When Cd impurity in RhAl (rhodium aluminide) (space group #221) (rich limits set by the pure elements or spontaneous vacancies, ignoring other compounds) is calculated with PBEsol on r2SCAN geometries (remark: the same calculation in r2SCAN missed its lab check), the Rh-rich equilibrium activation enthalpy of diffusion via V_Al, with its most stable site as the zero of energy is 2.30 eV and the activation energy for Al-vacancy-mediated diffusion at equilibrium under Al-rich conditions, referenced to the most stable site is 4.26 eV.
We ran DFT (r2SCAN) on Y impurity in AuAl2 (purple plague) (space group #225) (rich limits set by the pure elements or spontaneous vacancies, ignoring other compounds) (remark: this method missed its lab check; may not be converged with the cell's size; this route is in doubt) and found that its Au-rich equilibrium activation enthalpy of diffusion via V_Al, with its most stable site as the zero of energy is 1.68 eV and its activation energy for Al-vacancy-mediated diffusion at equilibrium under Al-rich conditions, referenced to the most stable site is 2.41 eV.